| compound | system | theory | remark | result |
|---|---|---|---|---|
| an O vacancy near the interface of SiO2 on Si(001) (model 3) | 0.1 Å into the amorphous SiO2 from interface 1, total charge 0, reaction: Si-Si + NH3 → Si-NH2 + H-Si | r2SCAN meta-GGA | one path at one site in one model; the bonds that change differ from those named; not checked against measurements | forward barrier 1.65 eV; reverse barrier 2.01 eV; reaction energy (final less initial state) -0.36 eV |
| V_O near the interface of SiO2 on Si0.5Ge0.5(001), Si0.5Ge0.5 lattice-matched in plane to Si | 2.0 Å into the amorphous SiO2 from interface 1, total charge 0, reaction: Si-Si + HF → Si-F + H-Si | RPBE | one path at one site in one model; an end point may not be fully relaxed; more than one step, with one saddle converged; not checked against measurements | forward barrier 1.13 eV |
| a Si dangling bond (backed by three Si) near the interface of HfO2 on Si(001) | 0.6 Å into the Si from interface 1, the upper (001) face of Si against HfO2, total charge 0, reaction: Si-H + NH3 → Si-NH2 + H2 | r2SCAN+rVV10 | one path at one site in one model; the bonds that change differ from those named; not checked against measurements | forward barrier 0.34 eV; reverse barrier 0.52 eV; reaction energy (final less initial state) -0.18 eV |
| dangling orbital on indium coordinated by two P and one O in the vicinity of the interface that Al2O3 forms with the In-terminated (001) surface of InP | 0.4 Å into the InP from interface 2, the lower cation-terminated (001) face of InP against Al2O3, total charge +1, reaction: In-H + H on an anion → bare In + H2 | HISS | one path at one site in one model; not checked against measurements | forward barrier 0.85 eV |
| native O atom near the a-Al2O3/SnO(001) interface | 3.8 Å into the amorphous Al2O3 from interface 1, total charge +1, reaction: O-H → H on another O, sought towards the channel's middle | HISS | one path at one site in one model; not checked against measurements | forward barrier 0.29 eV; reverse barrier 2.18 eV; reaction energy (final less initial state) -1.89 eV |
| an O vacancy near the interface of Al-doped HfO2/SiO2 on Si(001) | 0.8 Å into the amorphous SiO2 from interface 2, the first interface of SiO2 with HfO2, total charge 0, reaction: Si-Si + HF → Si-F + H-Si | r2SCAN meta-GGA | one path at one site in one model; may include a change elsewhere in the stack; not checked against measurements | forward barrier 0.79 eV; reverse barrier 2.28 eV; reaction energy (final less initial state) -1.50 eV |
| a Si dangling bond (backed by three O) near the interface of SiO2 on Si0.75Ge0.25(001) strained to Si | 3.6 Å into the amorphous SiO2 from interface 2, total charge 0, reaction: Si-H + H2S → Si-SH + H2 | RPBE | one path at one site in one model; not checked against measurements | forward barrier 1.56 eV |
| twofold-coordinated N with a dangling bond (bonded to two Si) near Si3N4/GaN interfaces on polar GaN faces | 3.3 Å into the amorphous Si3N4 from interface 1, the Ga face, (0001), of GaN against Si3N4, total charge 0, reaction: N• + H2 → N-H + H | HISS | one path at one site in one model; not checked against measurements | forward barrier 0.37 eV; reverse barrier 0.97 eV; reaction energy (final less initial state) -0.60 eV |
| arsenic dangling bond backed by one indium and two gallium atoms in the vicinity of the Al2O3/In0.5Ga0.5As(110) interface | 1.1 Å into the In0.5Ga0.5As from interface 2, the lower (110) face of In0.5Ga0.5As against Al2O3, total charge 0, reaction: As-H → bare As + H in a nearby bond | r2SCAN meta-GGA | one path at one site in one model; not checked against measurements | forward barrier 0.83 eV |
| an In dangling bond (backed by two As and one O) near the interface of Al2O3 on In-terminated InAs(001) | 0.7 Å into the InAs from interface 2, the lower cation-terminated (001) face of InAs against Al2O3, total charge 0, reaction: among the atoms of In• + HF, a step that breaks In-As and F-H and forms In-O, In-H and Al-F | HSE06 hybrid DFT | one path at one site in one model; a more direct path may be much lower; not checked against measurements | forward barrier 0.19 eV |
| oxygen vacancy near the interface of germanium (001) with GeO2 | 5.1 Å into the amorphous GeO2 from interface 2, total charge +1, reaction: among the atoms of Ge-H-Ge, a step that breaks Ge-H and forms O-H | r2SCAN meta-GGA | one path at one site in one model; a more direct path may be much lower; more than one step, with one saddle converged; not checked against measurements | forward barrier 2.42 eV; reverse barrier 2.20 eV |
| an O vacancy near the interface of amorphous SiO2 on β-Ga2O3(-201) | 6.1 Å into the β-Ga2O3 from interface 1, total charge +1, reaction: H in the O vacancy → the vacancy + H on a nearby anion | HISS | one path at one site in one model; not checked against measurements | forward barrier 2.00 eV; reverse barrier 1.13 eV; reaction energy (final less initial state) 0.87 eV |